Within r2SCAN with spin-orbit coupling, by independent particles and with the shift to G0W0's gap, at long wavelengths, hexagonal potassium sodium arsenide (K2NaAs) (P6_3/mmc) (gap: G0W0, wavelength: 589, thickness: 500) is found to have a static refractive index (independent-particle approximation with spin-orbit coupling) of 2.43 and a long-wavelength birefringence in the independent-particle approximation with spin-orbit coupling of 0.034.

monoclinic silver bismuth tungstate (C2/m) (gap: HSE06, wavelength: 589, thickness: 500) was studied in r2SCAN with spin-orbit coupling, by independent particles and with the shift to HSE06's gap, at long wavelengths, where its static refractive index (independent-particle approximation with spin-orbit coupling) equals 2.29 and its long-wavelength birefringence in the independent-particle approximation with spin-orbit coupling equals 0.112.